1. TiTaNbRh(110) slab (P4mm, #99), 6.7-Å-thick slab: GGA-PBEsol density of states N(E) averaged over approximately EF ± 0.2 eV 1.337 states/eV per atom
2. HfAu5 (Cmmm), (010) surface, 12.0 Å film: HISS density of states N(E) averaged over approximately EF ± 0.2 eV 0.386 states/eV per atom
3. SrRuIrGa2(100) slab (I-4m2, #119), 6.4-Å-thick slab: r²SCAN density of states N(E) averaged over approximately EF ± 0.2 eV 0.706 states/eV per atom
4. TiAg2 (P6/mmm), (10-11) surface, 6.7 Å film: rev-vdW-DF2 density of states N(E) averaged over approximately EF ± 0.2 eV 0.961 states/eV per atom
5. LaIrIn2 (Cmcm), (001) surface, 8.1 Å film: r2SCAN-L density of states N(E) averaged over approximately EF ± 0.2 eV 0.746 states/eV per atom
6. MoPd7 (I4/mmm, #139): r2SCAN+SOC density of states N(E) averaged over approximately EF ± 0.2 eV 0.834 states/eV per atom
7. Mo3Cr4 (I4/mmm), (110) surface, 6.3 Å film: HSE density of states N(E) averaged over approximately EF ± 0.2 eV 0.608 states/eV per atom
8. NiSn6Bi(110) slab (C2/m, #12), 17.1-Å-thick slab: DFT-LDA density of states N(E) averaged over approximately EF ± 0.2 eV 0.458 states/eV per atom
9. TiNb5Mo6(001) slab (Immm, #71), 13.5-Å-thick slab: r²SCAN density of states N(E) averaged over approximately EF ± 0.2 eV 0.929 states/eV per atom
10. CoSn(10-10) slab (P6_3/mmc, #194), 10.0-Å-thick slab: r²SCAN density of states N(E) averaged over approximately EF ± 0.2 eV 0.985 states/eV per atom
11. TaNb2Al9(110) slab (C2/m, #12), 10.5-Å-thick slab: BEEF-vdW density of states N(E) averaged over approximately EF ± 0.2 eV 0.386 states/eV per atom
12. VPt5Ni6(001) slab (Immm, #71), 11.3-Å-thick slab: GGA-PBEsol density of states N(E) averaged over approximately EF ± 0.2 eV 1.592 states/eV per atom
13. Cr2AlB2 MAB phase(100) slab, 4.4-Å-thick slab: GGA-PBEsol density of states N(E) averaged over approximately EF ± 0.2 eV 0.813 states/eV per atom, spin polarisation of the electronic states near the Fermi level 28.15 %, maximum site-projected spin moment 1.454 Bohr magnetons
14. MgLaZn2In(100) slab (I-4m2, #119), 8.8-Å-thick slab: r²SCAN (remark: doubtful) density of states N(E) averaged over approximately EF ± 0.2 eV 0.565 states/eV per atom
15. ScIn2Se4 (R-3m), sheet, 2 layers: rev-vdW-DF2 density of states N(E) averaged over approximately EF ± 0.2 eV 0.564 states/eV per atom
16. YNiIn (P-62m, #189): r²SCAN (remark: doubtful) density of states N(E) averaged over approximately EF ± 0.2 eV 0.715 states/eV per atom
17. full-Heusler HfPd2Sn: optB88-vdW density of states N(E) averaged over approximately EF ± 0.2 eV 0.409 states/eV per atom, Fermi velocity averaged over the Fermi surface 5.354 10⁵ m/s
18. Mn2CoZn, (110) thin film, ca. 8 Å thick: GGA-PBEsol (remark: doubtful) density of states N(E) averaged over approximately EF ± 0.2 eV 0.952 states/eV per atom, spin polarisation of the electronic states near the Fermi level -12.09 %, maximum site-projected spin moment 3.393 Bohr magnetons
19. iron indium sulfide (FeIn2S4) (I-42m, #121), (101) surface, 9.9-Å-thick slab: GGA-PBEsol density of states N(E) averaged over approximately EF ± 0.2 eV 0.348 states/eV per atom, spin polarisation of the electronic states near the Fermi level -99.93 %, maximum site-projected spin moment 3.042 Bohr magnetons
20. MgNi4P2 (R-3m), (11-20) surface, 5.6 Å film: r2SCAN+rVV10 density of states N(E) averaged over approximately EF ± 0.2 eV 0.549 states/eV per atom
21. CaBe2Ge2-type SrPd2Sb2(100) slab, 9.3-Å-thick slab: GGA-PBEsol density of states N(E) averaged over approximately EF ± 0.2 eV 0.458 states/eV per atom
22. Pd5Ni(101) slab (P4/mmm, #123), 7.9-Å-thick slab: r²SCAN density of states N(E) averaged over approximately EF ± 0.2 eV 1.058 states/eV per atom, spin polarisation of the electronic states near the Fermi level -61.82 %, maximum site-projected spin moment 1.236 Bohr magnetons
23. Sc2TiNbGe2 (P-4m2), (001) surface, 14.6 Å film: HSE density of states N(E) averaged over approximately EF ± 0.2 eV 0.420 states/eV per atom
24. AlB2-type ScZn2(11-20) slab, 6.4-Å-thick slab: DFT-LDA density of states N(E) averaged over approximately EF ± 0.2 eV 1.276 states/eV per atom
25. MnP-type tungsten phosphide(010) slab, 4.8-Å-thick slab: r²SCAN density of states N(E) averaged over approximately EF ± 0.2 eV 0.477 states/eV per atom
26. Zr8Sn(110) slab (I4/mmm, #139), 13.6-Å-thick slab: r²SCAN density of states N(E) averaged over approximately EF ± 0.2 eV 1.549 states/eV per atom
27. MoRh4Pt4(100) slab (I4/mmm, #139), 16.3-Å-thick slab: DFT-LDA density of states N(E) averaged over approximately EF ± 0.2 eV 1.209 states/eV per atom
28. Ni4Zn (R-3m, #166): PBEsol+SOC density of states N(E) averaged over approximately EF ± 0.2 eV 1.385 states/eV per atom, maximum site-projected spin moment 0.601 Bohr magnetons, maximum absolute site-resolved orbital moment m_orb 0.050 Bohr magnetons
29. NiZrGeAs(100) slab (P4/nmm, #129), 7.4-Å-thick slab: r2SCAN+rVV10 density of states N(E) averaged over approximately EF ± 0.2 eV 0.758 states/eV per atom
30. lanthanum antimonide (LaSb), (110) thin film, ca. 15 Å thick: vdW-DF3-opt2 (remark: doubtful) density of states N(E) averaged over approximately EF ± 0.2 eV 0.471 states/eV per atom
31. Y6AsSe5(010) slab (C2/m, #12), 6.0-Å-thick slab: GAM (remark: doubtful) density of states N(E) averaged over approximately EF ± 0.2 eV 0.564 states/eV per atom
32. BaRuZnP, (100) film, about 8 Å thick (on the ordered crystal's own axes): TASK density of states N(E) averaged over approximately EF ± 0.2 eV 0.424 states/eV per atom